DFT results

We ran r2SCAN meta-GGA on the point defect Cu_i in MoTeO6 (P-1) and found that its relaxation volume Ω_rel of an interstitial copper atom is 18.5 Å3 and its change in total magnetization of the cell upon insertion of one Cu atom is 0.00 μ_B.

We ran r²SCAN+rVV10 on the (103) surface of Sr3Cl2F4 (P4/nmm) and found that its surface energy is 0.60 J/m².